compound	symmetry	method	result	experiment
HgBr	P-3m1, #164	r2SCAN+rVV10	maximum eigenvalue of the hole effective-mass tensor 5.05 m_0; hole DOS mass 4.95 m_0; vertical energy spacing from the valence band edge to the next band below 0.62 eV; minimum VB1–VB2 splitting over states near the VBM 0.41 eV; mean valence-band hole mass parallel to the layers 5.05 m_0	-
orthorhombic SnS	Pnma, #62	r2SCAN	maximum eigenvalue of the hole effective-mass tensor 2.38 m_0; vertical energy spacing from the valence band edge to the next band below 0.33 eV; closest approach in energy of the next band to the lowest conduction band in the vicinity of the CBM 0.64 eV; minimum VB1–VB2 splitting over states near the VBM 0.00 eV; mean in-plane me* (r²SCAN) 0.19 m_0	hole mass = 0.95 m_e (orthorhombic, density-of-states)
defect chalcopyrite HgGa2Se4	-	r2SCAN+rVV10	maximum eigenvalue of the hole effective-mass tensor 0.73 m_0; vertical energy spacing from the valence band edge to the next band below 0.00 eV; closest approach in energy of the next band to the lowest conduction band in the vicinity of the CBM 1.53 eV; minimum VB1–VB2 splitting over states near the VBM 0.00 eV; energy separation between the CBM and the opposite-spin conduction band edge 0.00 eV; depth of the highest opposite-spin valence state below the valence band maximum 0.00 eV	-
defect chalcopyrite ZnGa2Te4	-	r2SCAN+rVV10	maximum eigenvalue of the hole effective-mass tensor 0.54 m_0; vertical energy spacing from the valence band edge to the next band below 0.00 eV; closest approach in energy of the next band to the lowest conduction band in the vicinity of the CBM 0.06 eV; minimum VB1–VB2 splitting over states near the VBM 0.00 eV; n-type Fermi surface complexity factor Nv*K* 1.0	-
InSBr	R3m, #160	r2SCAN	maximum eigenvalue of the hole effective-mass tensor 3.19 m_0; vertical energy spacing from the valence band edge to the next band below 0.33 eV; closest approach in energy of the next band to the lowest conduction band in the vicinity of the CBM 2.79 eV; minimum VB1–VB2 splitting over states near the VBM 0.00 eV; avg. in-plane mh* from r2SCAN 3.19 m_0	-
ReGaSi	P4/nmm, #129	r2SCAN+rVV10	maximum eigenvalue of the hole effective-mass tensor 28.83 m_0; vertical energy spacing from the valence band edge to the next band below 0.12 eV; closest approach in energy of the next band to the lowest conduction band in the vicinity of the CBM 1.47 eV; minimum VB1–VB2 splitting over states near the VBM 0.06 eV; mean effective mass m* of the heavier charge carrier 0.51 m_0; contrast between electron and hole directions 15.5	-